(101)-oriented triclinic NO2 surface [#2] / r2SCAN+rVV10 / surface energy σ 0.16 J/m²
tetragonal ZnGa2SiS6 [#81] / r2SCAN+rVV10 / magnetic moment 0.00 μ_B/atom
monoclinic Al3B2 [#12] / r²SCAN / volumetric mass density 2.66 g cm⁻³ / decomposition energy (negative if stable) 36 meV/atom / cohesive energy Ec 4.63 eV atom⁻¹ / density of states at the Fermi level 0.08 per eV per atom
TlRuO4 [P-1] / r²SCAN / calculated bandgap 0.00 eV
trigonal SrSc2IrO6 [#164] / r²SCAN / cell volume per atom 11.9 Å3/atom
tetragonal W4Si3 [#129] / r²SCAN / formation energy from the elements -0.20 eV atom⁻¹
rhombohedral La2NbAg [#166] / r²SCAN / magnetic moment 0.00 μ_B/atom
tetragonal BaScInTe4 [#82] / r2SCAN+rVV10 / volumetric mass density 5.04 g cm⁻³ / decomposition energy (negative if stable) 156 meV/atom / cohesive energy Ec 3.89 eV atom⁻¹
tetragonal HfMoCo4ZnAl [#123] / r²SCAN / cell volume per atom 13.1 Å3/atom
SmPd3Al9 [R32] / PBEsol / formation energy from the elements -0.64 eV atom⁻¹
monoclinic CaFeAs2 [#11] / r²SCAN / volumetric mass density 5.06 g cm⁻³ / decomposition energy (negative if stable) -30 meV/atom / cohesive energy Ec 3.86 eV atom⁻¹
orthorhombic BaMnSc2S5 [#55] / r²SCAN / largest site-resolved magnetic moment 4.22 μB / magnetisation μ0M 0.00 T / FM stabilisation energy against the most favourable competing order -52.9 meV per magnetic atom
Ag2HfIrO5 [Pm] / r²SCAN / cell volume per atom 13.3 Å3/atom
orthorhombic TlNiO3 [#62], double counting: following, bands: r2scan, kelvin: 600 / r2SCAN+DMFT at 600 K / percentage of magnetic-ion-derived states at the poorer edge of the DMFT gap Eg, reported as 0 if Eg is zero or set by a wide band 0.00 %
tetragonal Th2IrH3O2 [#107] / r2SCAN+rVV10 / magnetic moment 0.00 μ_B/atom
Mg2ZrO4 [P2/c] / r²SCAN / formation energy from the elements -3.16 eV atom⁻¹